Within LC-ωPBE, a Si dangling bond (backed by three O) near the interface of SiO2 on Si(110) (4.3 Å into the amorphous SiO2 from interface 2, total charge 0, reaction: Si• + H2 → Si-H + H) (remark: one path at one site in one model; the reactants have a lower arrangement; the same calculation in HSE06 missed its lab check) is found to have an activation barrier in the forward direction of 0.27 eV.
Within HSE06, oxygen vacancy near the a-SiO2/a-InGaZnO4 interface (model 2) (5.4 Å into the amorphous SiO2 from interface 1, total charge 0, reaction: Si-Si + HCl → Si-Cl + H-Si) (remark: one path at one site in one model; may include a change elsewhere in the stack; not checked against measurements) is found to have an activation barrier in the forward direction of 1.77 eV, an E_a,rev of 1.50 eV and a reaction energy of 0.27 eV.